{"formula": "reaction Rh(EtCp)(chd)* → Rh(chd)* + (EtCp)* on Rh(111) precovered with 5.7 NH per nm²", "case": "1.57 nm² cell, chd: 1,3-cyclohexadiene", "xc": "rev-vdW-DF2", "remark": "this method missed its lab check on clean surfaces' barriers; the clean surface's value is doubtful; DFT didn't follow the whole path; it binds differently on the clean surface", "ΔEa,app (covered − clean), with gas-phase reference states [eV]": 2.16}
{"formula": "bare (0001) face of Ru", "case": "one impact of a neutral 25 eV Kr atom, perpendicular impact on a slab at 0 K, lateral offsets of 0.77 Å from an uppermost Ru and 1.30 Å from Ru lying 2.0 Å below the top, depth positive below the highest host atom", "xc": "r2SCAN molecular dynamics", "remark": "one trajectory, not a mean", "potential energy gain after 1.3 fs [eV]": -0.05, "potential energy gain after 9.8 fs [eV]": -0.06, "potential energy gain after 18.4 fs [eV]": 0.06, "potential energy gain after 27 fs [eV]": 0.93, "potential energy gain after 36.1 fs [eV]": 7.73, "potential energy gain after 40.6 fs [eV]": 12.90}
{"formula": "pristine InAs (110) facet", "case": "Cl atom (in Cl3Ti; bonded to Ti; one of 3 alike) of the adsorbed product of the step TiCl4 → TiCl3* + Cl*, at a coverage of 0.64/nm²", "xc": "r2SCAN ΔSCF on r2SCAN+rVV10 geometries", "remark": "its lab check passed, but had no case like this; the product may have lower forms", "Cl 2p3/2 binding energy (referenced to the vacuum level of the adsorbate-free surface, calibrated to one measured line) [eV]": 204.22}
{"formula": "amorphous InGaZnO₄ with a low mass density of 5.24 g cm⁻³", "case": "O atom (bonded to 2 Ga and 1 Zn; 3.43 Å from the defect) at an O vacancy (charge +2; the missing O was bonded to 1 In and 2 Ga; nearest metals Ga at 2.0 Å, In at 2.6 Å, Zn at 2.8 Å, Ga at 2.8 Å and Ga at 3.2 Å)", "xc": "HSE06 on r2SCAN geometries", "remark": "such values missed their lab check; a learned potential made the glass; includes a lasting rearrangement of the glass", "¹⁷O quadrupolar coupling constant C_Q [MHz]": 5.08}
{"formula": "(001)-oriented polar orthorhombic HfO₂ (space group Pca2_1) between short-circuited (110)-oriented molybdenum electrodes", "case": "8 cation planes thick, bcc Mo strained to fit the film, abrupt single-domain model, polarization counted from cubic fluorite, with 1/2 N added for each outermost cation at its top interface", "xc": "r2SCAN+rVV10", "remark": "not checked against measurements", "ΔΦBn (mean of top and bottom interfaces, up minus down polarization) [eV]": -0.28, "energy difference between the two polarisation directions (upward minus downward) [J m⁻²]": -0.07, "voltage on the top electrode that equalizes the depths of the two ferroelectric wells, to first order [V]": 0.06}
{"formula": "a shorted capacitor of polar (Pca21) Hf0.5Zr0.5O2 (001) between Ti-ended TiN(111) electrodes", "case": "8 cation planes thick, ordered alloy, rock-salt TiN strained to fit the film, abrupt single-domain model, polarization counted from cubic fluorite, with W in place of all the outermost cations and 1 O added for each outermost cation at its top interface, at the bottom electrode", "xc": "RPBE on r2SCAN+rVV10 geometries", "remark": "the same calculation in r2SCAN+rVV10 missed its lab check; sensitive to spin; includes any change in the interface's bonding", "electron barrier with polarization pointing away from the electrode minus that with it pointing toward the electrode [eV]": 0.64}
{"formula": "gas-phase ligand exchange SiH2I2 + Al(N(CH3)2)3 → SiH2IN(CH3)2 + Al(N(CH3)2)2I", "xc": "PW6B95-D3(BJ)//ωB97X-D3(BJ)", "remark": "not checked against measurements", "enthalpy of the singlet transition state relative to the separated reactants at 298 K [kJ mol⁻¹]": -14.2}
{"formula": "Ni(cyclo[C(CHCH3)CHCHCHCH])(EtCp) adsorbed on Al-terminated Ni2Al3(10-11)", "xc": "optB88-vdW//rev-vdW-DF2", "remark": "the same calculation in rev-vdW-DF2 missed its lab check; some starts fell apart, so it may be short-lived", "reaction energy of formation from solid nickel, gaseous CH₄ and gaseous H₂ [eV]": 10.65}
{"formula": "pristine MgO (100) facet", "case": "C atom (bonded to 2 C and F) of intact adsorbed hexafluorobutadiene, at a coverage of 0.71/nm²", "xc": "r2SCAN on r2SCAN+rVV10 geometries", "remark": "at best metastable, as a reacted form is lower", "initial-state Bader charge of C (no core hole) [e]": 0.79, "Bader charge on C in the core-hole state, including the charge of the hole [e]": -0.57, "increase in the adsorbate's Bader electron population with the core hole (an overestimate of the charge transfer)": 0.15}
{"formula": "α-quartz SiO₂(0001) carrying 9.7 F/nm², where 0.7 O/nm² were each replaced by 2 F", "case": "reaction O(surface) + F2(g) → 2 F(surface) + 1/2 O2(g), surface unit cell of 1.44 nm²", "xc": "HSE06//r2SCAN+rVV10", "remark": "not checked against measurements", "mean energy of reaction for building up this coverage from zero [eV]": -3.81}
{"formula": "a 4-atom Ru cluster on fluorinated α-Al2O3(0001), with 15.3 bridging F per nm²", "case": "unreacted with the surface", "xc": "HSE06+D3(BJ)//r2SCAN+rVV10", "remark": "the same calculation in r2SCAN+rVV10 missed its lab check; its magnetic state differs between methods", "relative energy of the upright or heaped isomer with respect to the flat-lying isomer [eV]": 0.06}
{"formula": "freestanding (011)-oriented monoclinic HfO₂ (P21/c) thin film with a thickness of 8 cation layers", "case": "37 Å² surface cell, each side modified by 1 × (−3 O, +2 N)", "xc": "HSE06 on r2SCAN+rVV10 geometries", "remark": "this method missed its lab check; the k-mesh can miss a band edge", "ionisation potential from the bulk valence band maximum averaged over the two faces [eV]": 5.92}
{"formula": "iridium (100) surface with adsorbed CH", "case": "1.19 nm² surface supercell", "xc": "r2SCAN+rVV10//rev-vdW-DF2", "mean energy of formation per adsorbate from CH₄(g) and H₂(g) at 0.8 per nm² [eV]": 0.13, "mean energy of formation per adsorbate from CH₄(g) and H₂(g) at 3.4 per nm² [eV]": 0.13, "mean energy of formation per adsorbate from CH₄(g) and H₂(g) at 5.0 per nm² [eV]": 0.22, "mean energy of formation per adsorbate from CH₄(g) and H₂(g) at 6.7 per nm² [eV]": 0.28, "mean energy of formation per adsorbate from CH₄(g) and H₂(g) at 7.6 per nm² [eV]": 0.43, "mean energy of formation per adsorbate from CH₄(g) and H₂(g) at 8.4 per nm² [eV]": 0.55}
{"formula": "rock-salt PbSe", "sg": "Fm-3m", "case": "Fe on Pb's site", "xc": "r2SCAN+rVV10", "unpaired electron count at charge +1": 5, "unpaired electron count at charge 0": 4, "μ_Fe in the PAW sphere at defect charge state q = +1 [Bohr magnetons]": 3.68, "μ_Fe in the PAW sphere at defect charge state q = 0 [Bohr magnetons]": 3.45}
{"formula": "amorphous GaZnO_x (Ga/Zn = 1/2)", "case": "Zn atom (neighbours O at 1.90, 1.96 and 2.09 Å; nearest metal Ga at 2.57 Å; 1.41 Å from the defect) at an O vacancy (charge +1; the missing O was bonded to 2 Ga and 1 Zn; nearest metals Zn at 1.4 Å, Ga at 2.1 Å, Ga at 2.5 Å, Ga at 2.7 Å and Ga at 3.3 Å)", "xc": "DFT-r2SCAN", "remark": "a learned potential made the glass; this form is never the stable one in HSE06", "l = 0 component of the spin population in the atom's PAW augmentation sphere [electrons]": 0.024, "p contribution to the atom's net spin in its projector augmented-wave (PAW) sphere [electrons]": 0.033, "d-orbital spin population in the atom's PAW sphere [electrons]": 0.033}
{"formula": "unmodified aluminum (111)", "case": "ordered monolayer of the sulfonic acid C4H10O3S (R-SO3H → RSO3* + ½ H2, R = butyl), grafting density 4.84 molecules/nm², 1 per simulation cell", "xc": "rev-vdW-DF2", "remark": "this kind of calculation missed its lab check; such changes were mostly too negative; a thicker slab binds a little more weakly", "coating-induced work function change [eV]": -1.99}